Computed values

We ran r2SCAN on HSE06 geometries on Mn_Ga-V_Ga in wurtzite GaN in No. 186 (charge -3, spin 2, about Cs symmetry, nucleus: Ga with 4 N at 1.87 to 1.97 Å, 3.14 Å from the atom with the most spin, mean of 2 alike) (remark: may be spin-contaminated; the isotropic part lacks core polarization; in a test radical the isotropic part was over 25% off the all-electron value) and found that its gallium-69 contact hyperfine constant is 45.1 MHz and its b(⁶⁹Ga) (axial hf term, A∥ = a + 2b) is 1.88 MHz.
We ran PBEsol on HSE06 geometries on Li_Ga in beta-Ga2O3 in No. 12 (charge -1, spin 1/2, on the Ga site with 4 O at a mean 1.84 Å, about Cs symmetry, nucleus: Ga with 4 O at 1.78 to 1.88 Å, 3.48 Å from the atom with the most spin, mean of 2 alike) (remark: the isotropic part lacks core polarization) and found that its gallium-69 contact hyperfine constant is -17.2 MHz and its b(⁶⁹Ga) (axial hf term, A∥ = a + 2b) is 0.12 MHz.